Computed values

DFT-PBEsol gives PtPd2Al (P4/mmm) (remark: without LO-TO splitting) a maximum zone-center phonon frequency (no LO-TO splitting) of 240 cm-1.
DFT-r2SCAN gives Co3CuAl2 (P4mm, No. 99) (+3% biaxial strain in the (001) plane, other dimensions held) (remark: without LO-TO splitting) a maximum zone-center phonon frequency (no LO-TO splitting) of 306 cm-1.
DFT-PBEsol gives Cd3PbSTe3 (P3m1) (on the lattice of Cd3HgSTe3) (remark: without LO-TO splitting) a maximum zone-center phonon frequency (no LO-TO splitting) of 276 cm-1.
DFT-PBEsol predicts that IrSbP (P21/c, No. 14) (+3% biaxial strain in the (001) plane, other dimensions held) (remark: without LO-TO splitting) has a maximum zone-center phonon frequency (no LO-TO splitting) of 427 cm-1.
DFT-PBEsol predicts that KNaS (Pnma, No. 62) (remark: without LO-TO splitting) has a maximum zone-center phonon frequency (no LO-TO splitting) of 332 cm-1.
r²SCAN+rVV10 gives Bi2As2STe5 (R3m) (on the lattice of Bi2Sb2STe5) (remark: without LO-TO splitting) a maximum zone-center phonon frequency (no LO-TO splitting) of 208 cm-1.
DFT-PBEsol predicts that RuMo2Al (Ama2, No. 40) (remark: without LO-TO splitting) has a maximum zone-center phonon frequency (no LO-TO splitting) of 362 cm-1.
DFT (LDA) gives ScSnTe (P4/nmm, No. 129) (at 1 GPa) (remark: without LO-TO splitting) a maximum zone-center phonon frequency (no LO-TO splitting) of 209 cm-1.
PET-OMAD-S (machine-learned potential) predicts that Pb6S5 (C2/m, No. 12) (+2% biaxial strain in the (001) plane) (remark: without LO-TO splitting) has a maximum zone-center phonon frequency (no LO-TO splitting) of 220 cm-1.
PET-OMAD-S (machine-learned potential) gives CdZn3Se4 (R3m) (+1.2% biaxial strain in the (11-20) plane) (remark: without LO-TO splitting) a maximum zone-center phonon frequency (no LO-TO splitting) of 227 cm-1.
PET-OMat-S (machine-learned potential) gives HfAuCu4 (F-43m, No. 216) (-1% biaxial strain in the (001) plane) (remark: without LO-TO splitting) a maximum zone-center phonon frequency (no LO-TO splitting) of 343 cm-1.
DFT-r2SCAN gives Sc4PdHg (P4/mmm) (remark: without LO-TO splitting) a maximum zone-center phonon frequency (no LO-TO splitting) of 228 cm-1.